According to AMSET without the carriers' screening of phonons (r2SCAN's bands fitted to HSE06's, with spin-orbit coupling), ScAu3O6 [No. 2] (temperature: 900, bands: hse06, carriers: electrons, doping: 19) has an electron POP scattering rate at 900 K (undoped crystal) of 649.1 per ps.
At the AMSET without the carriers' screening of phonons (r2SCAN's bands fitted to HSE06's, with spin-orbit coupling) level, ordered GaSb0.8P0.2 [No. 82] (temperature: 900, bands: hse06, carriers: electrons, doping: 19) shows an electron POP scattering rate at 900 K (undoped crystal) of 15.1 per ps and a thermoelectric power from AMSET for 10¹⁹ electrons/cm³ at 900 K of -329 μV/K.